DFT results

crystal  space group  system  functional  remark  defect formation energy [eV]
ordered Ga0.5Al0.5P0.75As0.25  No. 5  neutral phosphorus antisite on the arsenic site, relative to the pure elements, supercell of 32 atoms  r²SCAN  doubtful: it includes the strain energy of another functional's geometry  -0.2
ZrCa6Se8  No. 225  neutral vacancy on the selenium sublattice (6-fold site), relative to the pure elements, supercell of 30 atoms  HSE  doubtful: it includes the strain energy of another functional's geometry  4.8
ordered TaW1.5Mo0.5N3  No. 156  neutral vacancy on the molybdenum sublattice, relative to the pure elements, supercell of 48 atoms  rMS-RPBEl  doubtful: it includes the strain energy of another functional's geometry  0.1
V5Ga2Si  Fmmm  neutral Si vacancy, 32-atom cell, from the pure elements  DFT-LDA  doubtful: it includes the strain energy of another functional's geometry  5.1
NbAg3Se2Te2  No. 35  neutral niobium self-interstitial, relative to the pure elements, supercell of 32 atoms  r²SCAN  -  1.1
CdThNAs  No. 166  neutral vacancy on the cadmium sublattice, relative to the pure elements, supercell of 32 atoms  r²SCAN  -  1.6
RbKAuSb  Ama2  neutral K-on-Au antisite, 32-atom cell, from the pure elements  HSE  doubtful: it includes the strain energy of another functional's geometry  1.3
Zr5Ge3  Fmmm  neutral Zr vacancy (site 1 of 3), 32-atom cell, Ge-rich  r²SCAN  -  0.9
Rb2PdF5  P4/mmm  neutral F interstitial, 32-atom cell, from the pure elements  GGA-PBEsol  -  -1.1
Cr2Mo  No. 194  neutral carbon at an interstitial site, chromium-rich, 36 atoms/cell  DFT-LDA  doubtful: it includes the strain energy of another functional's geometry  -0.1
NiLaO6At  No. 149  neutral hydrogen at an interstitial site, relative to the pure elements, supercell of 27 atoms  GGA-PBEsol  -  2.1
Nb2CN  Cmc21  neutral C-on-N antisite, 32-atom cell, from the pure elements  GGA-PBEsol  -  2.4
Al2Si2O7  P21/c  neutral Al vacancy, 44-atom cell, from the pure elements  DFT-LDA  doubtful: it includes the strain energy of another functional's geometry  13.2
HfTi2Ag2S6  No. 162  neutral vacancy on the sulfur sublattice, relative to the pure elements, supercell of 33 atoms  PET-OMat-S (machine-learned potential)  -  2.2
In2Sc3YN6  No. 164  neutral hydrogen at an interstitial site, relative to the pure elements, supercell of 36 atoms  r2SCAN+rVV10  -  1.4
Ga7Ag2Sr3  No. 12  neutral silver antisite on the gallium site (site 1 of 3), relative to the pure elements, supercell of 36 atoms  PET-OMAD-S (machine-learned potential)  -  0.3